Computed values

GGA-PBEsol run on RhCs3F6 in C2/m, monoclinic (remark: doubtful) finished: conduction-band effective mass = 2.13 m_0